Calculated properties

PBEsol+D3(BJ) run on InAl3P3As (space group Cm), neutral As vacancy, 48-atom cell finished: net spin moment of the cell = 0.949 μB, largest spin moment on one atom = 0.057 μB